According to DFT-r2SCAN, strontium metasilicate (SrSiO3) [P-1, #2] has a percent change of axes for 1 percent of volume (a) of 0.39, a percent change of axes for 1 percent of volume (b) of 0.35 and a percent change of axes for 1 percent of volume (c) of 0.36. At the r2SCAN with spin–orbit coupling level, p-type conduction in CuK2P [Cmcm, #63] (remark: The undoped crystal's own electrons and holes change the coefficient by 10 μV/K or more up to 10¹⁸ per cm³ at 900 K, and the second set's often at heavier doping and lower temperature too. Those values hang on the gap, and on giving electrons and holes the same relaxation time. r2SCAN usually makes a gap too narrow. HSE06 gives these bands a gap of 1.88 eV) shows a Seebeck coefficient at 900 K (doping 1e+18 per cm³) of 762 μV/K, a Seebeck coefficient at 900 K (doping 1e+19 per cm³) of 617 μV/K, a Seebeck coefficient at 900 K (doping 1e+20 per cm³) of 420 μV/K and a Seebeck coefficient at 900 K (doping 1e+21 per cm³) of 227 μV/K.